Computed values

Within r2SCAN+rVV10, Ba₂BiH₂ (I4/mmm) is found to have a ρ_calc of 5.84 g/cm3, a formation energy with respect to competing phases of 26 meV per atom, an E_coh of 3.15 eV per atom and a density of states at the Fermi level of 0.20 per eV per atom.
Ca₄(O₂)F₆ (Cmmm) was studied in r2SCAN+rVV10, where its ρ_calc equals 3.20 g/cm3, its formation energy with respect to competing phases equals 94 meV per atom and its E_coh equals 5.34 eV per atom.
Within r2SCAN+rVV10, Mg3Nb6O11 (P-3m1) is found to have a ρ_calc of 5.70 g/cm3, a formation energy with respect to competing phases of -10 meV per atom and an E_coh of 6.60 eV per atom.
Sc₃MgNbP₅ (P6₃mc) was studied in r2SCAN, where its ρ_calc equals 3.71 g/cm3, its formation energy with respect to competing phases equals 99 meV per atom, its E_coh equals 5.00 eV per atom and its density of states at the Fermi level equals 0.25 per eV per atom.
Pr2FeAlN4 (P21/m) was studied in r2SCAN, where its ρ_calc equals 6.46 g/cm3 and its formation energy with respect to competing phases equals 109 meV per atom.
Within r2SCAN, Cs₂RbCa₂Mo₂O₈(AsO₄) (C2/c) is found to have a ρ_calc of 4.06 g/cm3, a formation energy with respect to competing phases of 29 meV per atom and an E_coh of 5.12 eV per atom.
Ag2HgZn2 (I4/mmm) was studied in r2SCAN+rVV10, where its ρ_calc equals 10.90 g/cm3, its formation energy with respect to competing phases equals 76 meV per atom, its E_coh equals 2.06 eV per atom and its density of states at the Fermi level equals 0.27 per eV per atom.
Cs₂Zn₂As₂Cl (I4/mmm) was studied in r2SCAN, where its ρ_calc equals 4.88 g/cm3, its formation energy with respect to competing phases equals 16 meV per atom, its E_coh equals 2.57 eV per atom and its density of states at the Fermi level equals 0.17 per eV per atom.
LuBiGa₂Mo₂O₁₂ (Pc) was studied in r2SCAN+U, where its ρ_calc equals 7.24 g/cm3 and its formation energy with respect to competing phases equals 45 meV per atom.
Within r2SCAN, YTc5Si (Amm2) is found to have a ρ_calc of 8.55 g/cm3, a formation energy with respect to competing phases of 167 meV per atom, an E_coh of 5.90 eV per atom and a density of states at the Fermi level of 1.14 per eV per atom.
Within r2SCAN, HgInO₂ (R3̄m) is found to have a ρ_calc of 9.07 g/cm3, a formation energy with respect to competing phases of 150 meV per atom, an E_coh of 3.23 eV per atom and a density of states at the Fermi level of 0.40 per eV per atom.
BaB₄O₇ (barium tetraborate) (P2₁2₁2) was studied in r2SCAN, where its ρ_calc equals 4.57 g/cm3, its formation energy with respect to competing phases equals 14 meV per atom and its E_coh equals 6.68 eV per atom. In the lab, BaB4O7 (monoclinic, P21/c) shows a density of 3.57 g/cm³ (single crystal).
Within r2SCAN, MoTc₂C₂ (P6̄m2) is found to have a ρ_calc of 9.61 g/cm3, a formation energy with respect to competing phases of 15 meV per atom, an E_coh of 6.78 eV per atom and a density of states at the Fermi level of 0.30 per eV per atom.
Within r2SCAN, YZnSi (P63/mmc) is found to have a ρ_calc of 5.17 g/cm3, a formation energy with respect to competing phases of 8 meV per atom, an E_coh of 4.14 eV per atom and a density of states at the Fermi level of 0.44 per eV per atom.
Gd₂Mn₂Ni₅Cu₃ (P2/m) was studied in r2SCAN, where its ρ_calc equals 8.69 g/cm3, its formation energy with respect to competing phases equals 10 meV per atom, its E_coh equals 4.38 eV per atom and its density of states at the Fermi level equals 0.44 per eV per atom.
NaCoPdO₄ (Imma) was studied in r2SCAN, where its ρ_calc equals 5.45 g/cm3, its formation energy with respect to competing phases equals 14 meV per atom and its E_coh equals 4.18 eV per atom.